Bi2Ge3O9 (P63/m), Re substituting for Bi, 1 in 4
functional: r²SCAN+rVV10
total spin magnetic moment of the cell: 2 μ_B
largest atomic spin magnetic moment: 1.171 μ_B

Ag1 Al2 Ni1 (P4/mmm, tetragonal), (110) surface plane, 8.2 Å thick film
functional: DFT-LDA
remark: doubtful
density of states N(E) averaged over approximately EF ± 0.2 eV: 0.444 states/eV per atom

Rb4PtAs2 (R-3m)
functional: r²SCAN+SOC
remark: doubtful: it includes the strain energy of another functional's geometry
formation energy: -0.50 eV atom⁻¹

RuPdGa2, (110) film, about 9 Å thick
functional: rev-vdW-DF2
electron work function: 5.00 eV

Sc2Al (P63/mmc), In substituting for Al, 8.33% In
functional: DFT-LDA
density of states N(E) averaged over approximately EF ± 0.4 eV: 1.163 states/eV per atom

Al2 Cu1 Ir1 (Cmme, orthorhombic), neutral aluminum vacancy (VAl) (14-fold site), supercell size: 32 atoms
functional: HSE06 hybrid DFT
density of states N(E) averaged over approximately EF ± 0.4 eV: 0.176 states/eV per atom

Ga1 In1 P1 Sb1 (I2_12_12_1, orthorhombic), neutral antisite phosphorus on the gallium sublattice (PGa), pure-element reservoirs, 32-atom supercell
functional: HSE06 hybrid DFT
remark: doubtful: it includes the strain energy of another functional's geometry
formation energy: 2.56 eV

Ag7Te3Se (Cm), neutral Ag vacancy (site 5 of 5), 33-atom cell
functional: HSE06 hybrid DFT
density of states N(E) averaged over approximately EF ± 0.4 eV: 0.351 states/eV per atom

Co2 Sc3 Si3 (Cmcm, orthorhombic), zinc dopant on a silicon site (ZnSi) (next to 3 Co, 5 Sc and 1 Si), site fraction 1/18
functional: v2-sregTM
density of states N(E) averaged over approximately EF ± 0.4 eV: 0.659 states/eV per atom

H2 S1 Se1 Y2 (P-3m1, trigonal), (11-20) surface plane, 3.8 Å thick film
functional: WC
electron affinity (EA): 4.38 eV

Fe3 Ni5 Pt2 (P4/mmm, tetragonal), (110) surface plane, 5.5 Å thick film
functional: DFT (PBEsol)
electron work function: 5.03 eV

wurtzite ZnS (P63mc), Pd substituting for Zn, 1 in 18
functional: r2SCAN meta-GGA
total spin magnetic moment of the cell: 2 μ_B
largest atomic spin magnetic moment: 0.934 μ_B

O3 Sn1 Ti1 (P2_1/m, monoclinic), (010) surface plane, 5.6 Å thick film
functional: SevenNet-l3i5 (machine-learned potential)
specific surface energy: 0.48 J m⁻²

Al3 Ge2 Mg3 Pd1 (P-62m, hexagonal)
functional: MACE-MPA-0 (machine-learned potential)
atomic volume: 18.0 Å³/atom

Sc2In3GaN6 (C2/m)
functional: r²SCAN+SOC
remark: doubtful
hole eff. mass (directional harmonic avg.): 0.477 m0

La3CrAlS7 (P63), neutral O interstitial, 24-atom cell
functional: PBEsol+DMFT
maximum long-time d-shell magnetic moment in the paramagnetic phase: 3.889 μ_B
maximum short-time (τ = 0) d-shell moment: 3.999 μ_B

Au1 Ba1 (Pnma, orthorhombic), zinc dopant on a gold site (ZnAu), site fraction 1/16
functional: DFT (PBEsol)
energy of substitution: 1.03 eV

Cd4 Se7 Te1 Zn4 (Pm, monoclinic), gold dopant on a zinc site (AuZn) (site 4 of 4), site fraction 1/8
functional: DFT-LDA
remark: doubtful
total spin magnetic moment of the cell: 0.472 μ_B
largest atomic spin magnetic moment: 0.117 μ_B

Hf1 N6 Ti1 Zr4 (P4mm, tetragonal), carbon dopant on a nitrogen site (CN) (site 6 of 6), site fraction 1/24
functional: N12
remark: doubtful: it includes the strain energy of another functional's geometry
energy of substitution: 1.40 eV

Pd1 Sn4 (C2/m, monoclinic)
functional: optB88-vdW
density of states N(E) averaged over approximately EF ± 0.4 eV: 0.447 states/eV per atom

MgAg4Al2 (R-3m), (0001) surface, 6.9 Å film
functional: r²SCAN+rVV10
remark: doubtful
electron work function: 3.70 eV

Br3 F4 I1 Rb4 (Amm2, orthorhombic)
functional: HSEsol
remark: doubtful: it includes the strain energy of another functional's geometry
mixing energy relative to RbIF and RbBrF in the I4/mmm structure: -6.442 meV per atom

Al1 Mo2 Ti3 (P4/mmm, tetragonal)
functional: PET-OMat-S (machine-learned potential)
single-crystal elastic constant C11: 194.3 GPa
single-crystal elastic constant C12: 122.1 GPa
single-crystal elastic constant C13: 102.4 GPa
single-crystal elastic constant C33: 187.8 GPa
single-crystal elastic constant C44: -0.82 GPa

Al3 Mo4 (I4/mmm, tetragonal), neutral molybdenum vacancy (VMo) (next to 6 Al and 8 Mo), supercell size: 35 atoms
functional: HSE06 hybrid DFT
density of states N(E) averaged over approximately EF ± 0.4 eV: 0.433 states/eV per atom